With scalar-relativistic CCSD(T), we obtain for an isolated pair of neutral In and Hf atoms (lowest electronic state found, relative to the separate atoms) (remark: not checked against measurements; lacks spin-orbit coupling, which matters here) an E_int at R = 1.1 Å of 169.7 eV, an E_int at R = 1.2 Å of 111.9 eV, an E_int at R = 1.3 Å of 74.70 eV, an E_int at R = 1.4 Å of 50.42 eV, an E_int at R = 1.5 Å of 34.29 eV and an E_int at R = 1.6 Å of 23.13 eV.